compound, case, theory, remark, "base-10 logarithm of the per-bond reaction rate in s⁻¹ under equilibrium with the gas phase (p = 1 bar, T = 25 °C)"
CaMgSi₂O₆ in non-crystalline form, "reaction Mg-O + NH3 → Mg-NH2 + H-O of one molecule with one Mg-O bond, at one 1.99 Å bond picked as typical, with the attacked Mg bonded to 5 O, and the leaving O to 1 Si, 1 Mg and 1 Ca at angles of 101° and 114° to the bond", transition-state theory on r2SCAN+rVV10, not checked against measurements; a learned potential made the glass; other bonds change too; may be several orders of magnitude too high; the search is unsure in glasses with a metal; the product is barely a minimum; no tunnelling or back reaction, -26.7
Nb₂O₅ in non-crystalline form, "reaction Nb-O + H2 → Nb-H + H-O of one molecule with one Nb-O bond, at one 3.99 Å bond picked for a low transition state, with the attacked Nb bonded to 6 O, and the leaving O to 2 Nb at angles of 55° and 167° to the bond", transition-state theory on r2SCAN+rVV10, not checked against measurements; a learned potential made the glass; other bonds change too; may be several orders of magnitude too high; the search is unsure in glasses with a metal; reducing the cations instead may be far more favourable; the attacked bond doesn't fully break; counted from a lower form of the glass; no tunnelling or back reaction, -4.6